Calculated properties

compound, system, theory, remark, result
an isolated pair of neutral N and Sb atoms, "lowest electronic state found, positive if the Sb end is positive", scalar-relativistic r2SCAN, -, dipole moment with the atoms 1 Å apart -1.14 D; dipole moment with the atoms 1.1 Å apart 0.67 D; dipole moment with the atoms 1.2 Å apart 1.76 D; dipole moment with the atoms 1.3 Å apart 2.44 D; dipole moment with the atoms 1.4 Å apart 2.88 D; dipole moment with the atoms 1.5 Å apart 3.17 D
"AlCl* + * → Al* + Cl* on Mo(111), with * a surface site", -, optB88-vdW//rev-vdW-DF2, the same calculation in rev-vdW-DF2 missed its lab check, reaction barrier measured from the adsorbed reactant 0.09 eV; E_TS relative to the gas-phase reactant -3.31 eV
polar orthorhombic (Pca21) Hf0.5Zr0.5O2 with B on 12.5% of the cation sites and compensating vacancies on 3.12% of the O sites, "σ = 0, Hf14Zr14B4O62 SQS (one configuration), homogeneous P reversal through P4_2/nmc", r2SCAN+rVV10, "not checked against measurements; the tetragonal structure is no minimum here, so the path may pass by others", "polarization switching barrier 101.2 meV per formula unit; energy difference between the reversed and initial states at fixed dopant positions 12.5 meV per formula unit; ½ΔP on switching, c-axis component 41.1 μC cm⁻²"
densified non-crystalline SiO2, "one NO molecule, at one cell's limiting aperture, a ring window of 7 Si and 7 O atoms, centered 1.9 Å from the closest atom of the undeformed glass, nearest contact N–O 2.23 Å", PBE0-D3(BJ) on r2SCAN+rVV10 geometries, not checked against measurements; the glass is a bond-switching model; the search can miss sites where the gas takes an electron or reacts; a lower path may be missing, "gas permeation barrier, taken as the maximum insertion energy along the easiest path through the glass with respect to the free gas 2.20 eV; E_TS − E_min for diffusion (TS: highest point of the easiest path through the glass, min: lowest-energy site) 2.01 eV"
amorphous ternary oxide containing indium and zinc in a mole ratio of 1 to 3, "Zn atom (bonded to 4 O; 3.51 Å from the defect) at an O vacancy (charge +2; the missing O was bonded to 2 In and 2 Zn; nearest metals In at 2.2 Å, Zn at 2.5 Å, Zn at 2.5 Å, In at 2.7 Å and In at 3.2 Å)", DFT-r2SCAN, such values missed their lab check; a learned potential made the glass, ⁶⁷Zn NMR quadrupolar coupling parameter C_Q 20.5 MHz; η_Q 0.86
process SbOBr(g) + e⁻ → SbO(g) + Br⁺(g) + 2e⁻, -, PBE0-D3(BJ)//ωB97X-D3(BJ), not checked against measurements, thermochemical threshold at 0 K 14.67 eV
organosilicate glass (SiCOH) with one methyl group to three Si (modelled as Si30C10O55H30), "reaction Si-CH3 + HCl → Si-Cl + CH4 of one molecule with one Si-CH3 bond, lowest found in a search over such bonds", PBE0-D3(BJ) on r2SCAN+rVV10 geometries, the same calculation in r2SCAN+rVV10 missed its lab check on reaction energies; the glass is a bond-switching model, "reaction energy (relative to the gas-phase molecule and pristine glass, by-product in the gas phase, negative if exothermic) -0.98 eV"
amorphous indium gallium zinc oxide with an atomic ratio of In:Ga:Zn = 5:1:3, "O atom (neighbours In at 2.09 Å (which has 5 O), In at 2.11 Å (5 O), In at 2.15 Å (5 O); 1.93 Å from the defect) at an O vacancy (charge +2; the missing O was bonded to 4 In; nearest metals In at 2.1 Å, In at 2.4 Å, In at 2.5 Å, In at 2.6 Å and Zn at 3.7 Å)", LAK on r2SCAN geometries, such values missed their lab check; a learned potential made the glass, NQCC C_Q for ¹⁷O 4.59 MHz; η_Q 0.50